DFT results

PBEsol run on MgNbCu2 [#225] (remark: without LO-TO splitting) finished: highest phonon wavenumber at q = 0 (without LO–TO splitting) = 300 cm^-1
PET-OMat-S (machine-learned potential) run on Ba2Ta3O8 [#12] (remark: doubtful: it relaxed to a cell whose proportions differ from the given one's by over 8%) finished: lowest zone-centre optic mode frequency (negative when imaginary) = -110.7 cm^-1
HSE06 run on Tl4SiGeS10 [#1] finished: m_e* = 0.27 m_e
PBEsol run on RuAgF6 [#163], at 20 GPa finished: mean atomic volume = 10.7 Å³/atom